DFT results

- CdCoOS in P4/nmm: HSE06 hybrid DFT (remark: doubtful: it includes the strain energy of another functional's geometry) heat of formation -0.77 eV atom⁻¹
- BeCd4MgTe8Zn2 in Cm, #8: r²SCAN+SOC (remark: doubtful: it includes the strain energy of another functional's geometry) heat of formation -0.57 eV atom⁻¹
- F4MgPd in Cmmm, #65: MS0 (remark: doubtful: it includes the strain energy of another functional's geometry) heat of formation -2.26 eV atom⁻¹
- PtNi2Al3 in P-3m1: MACE-MPA-0 (machine-learned potential) heat of formation -0.76 eV atom⁻¹
- CrAg3Se4 in P-43m: vdW-DF (remark: doubtful: it includes the strain energy of another functional's geometry) heat of formation -0.07 eV atom⁻¹
- chalcopyrite As2SnZn: DFT (PBEsol) heat of formation -0.15 eV atom⁻¹ [experimental value: formation enthalpy = -58.6 kJ/mol]
- AlGe3Ni2 in C2221, #20: WC (remark: doubtful: it includes the strain energy of another functional's geometry) heat of formation -0.34 eV atom⁻¹
- Cs2InCrI5Cl in I4mm: DFT-LDA (remark: not the ground state; doubtful: it includes the strain energy of another functional's geometry) heat of formation -1.25 eV atom⁻¹
- Bi2CaO4 in R-3m, #166, isolated sheet, 1 layer: HSE06 hybrid DFT (remark: doubtful: it includes the strain energy of another functional's geometry) heat of formation -1.66 eV atom⁻¹
- BZr2 in R3m, #160: r2SCAN meta-GGA heat of formation -0.49 eV atom⁻¹
- C2NTi6 in P42/mnm, #136: vdW-DF-C09 (remark: doubtful: it includes the strain energy of another functional's geometry) heat of formation -1.06 eV atom⁻¹
- ZnPb3Se4 in Pm-3m: DFT (PBEsol) heat of formation -0.40 eV atom⁻¹
- HfIr4Zr in F-43m, #216: optB88-vdW heat of formation -0.69 eV atom⁻¹
- CaSrTe4 in P4/nbm, #125: vdW-DF2 heat of formation -1.13 eV atom⁻¹
- Au3In3Sb in R-3: MACE-MPA-0 (machine-learned potential) heat of formation -0.13 eV atom⁻¹
- H6K2LiRh in Fm-3m, #225: HSE06 hybrid DFT heat of formation -0.41 eV atom⁻¹
- NbPd8 in I4/mmm, #139: HSE06 hybrid DFT (remark: doubtful: it includes the strain energy of another functional's geometry) heat of formation -0.39 eV atom⁻¹
- Al2BaIn2Ir in Pmc21, #26: DFT (PBEsol) heat of formation -0.40 eV atom⁻¹
- Mg2ScSn3 in Cmmm, #65: r2SCAN meta-GGA heat of formation -0.29 eV atom⁻¹
- Ca4Ga8Ge3Sn in I4/mmm, #139: AM05 (remark: doubtful: it includes the strain energy of another functional's geometry) heat of formation -0.33 eV atom⁻¹
- BiCdO3 in R3, #146: HSE06 hybrid DFT heat of formation -0.96 eV atom⁻¹
- Sr2Ni6Sn in C2/m: HSE06 hybrid DFT heat of formation 0.04 eV atom⁻¹
- Ca2GaPd6 in C2/m, #12: r2SCAN meta-GGA heat of formation -0.67 eV atom⁻¹
- MoReSe5TeV in Cm, #8: r²SCAN+D3(BJ) heat of formation -0.58 eV atom⁻¹
- Cu2TaV3 in Amm2, #38: r2SCAN meta-GGA heat of formation 0.06 eV atom⁻¹
- In5MgO8 in F-43m, #216: r2SCAN meta-GGA heat of formation -1.92 eV atom⁻¹
- Ga2Pb7 in P-31m, #162: HSE06 hybrid DFT (remark: doubtful: it includes the strain energy of another functional's geometry) heat of formation 0.06 eV atom⁻¹
- GaInPd2 in P4/mmm, #123: DFT (PBEsol) heat of formation -0.57 eV atom⁻¹
- Au4Mg3Zn in P4/mmm, #123: vdW-DF2 (remark: doubtful: it includes the strain energy of another functional's geometry) heat of formation -0.48 eV atom⁻¹
- Bi2SnZn in I-42d, #122: optB86b-vdW (remark: doubtful: it includes the strain energy of another functional's geometry) heat of formation 0.11 eV atom⁻¹
- Ba2La4O9Sr in R3, #146: r2SCAN meta-GGA heat of formation -3.37 eV atom⁻¹
- Sc6As2SeS in Pm: r2SCAN meta-GGA heat of formation -1.43 eV atom⁻¹